Simulation summary

* lithium hafnate (Li2HfO3) (C2/c, no. 15): r2SCAN with spin–orbit coupling VB spin splitting 0.00 meV, linear spin-splitting coefficient for holes 0.00 eV Å, CB spin splitting 0.00 meV, spin-splitting coefficient αCB 0.00 eV Å